| Crystal | System | Functional | r_Ta–N (breaking bond) [Å] | MBO(Ta–N) for the breaking bond | Si–Si distance of the bond being broken [Å] | Mayer bond order of the scissile Si–Si bond | Interatomic distance R(Ta-Si) of the incipient bond [Å] | MBO(Ta···Si) for the bond being formed |
|---|---|---|---|---|---|---|---|---|
| transition state at which Si$_2$H$_6$ silylates Ta(N(CH$_3$)$_2$)5 in the gas phase, yielding Ta(N(CH$_3$)$_2$)4(SiH$_3$) + SiH$_3$N(CH$_3$)$_2$ | singlet-state reaction | ωB97X-D3(BJ) | 2.27 | 0.45 | 2.39 | 0.83 | 3.17 | 0.26 |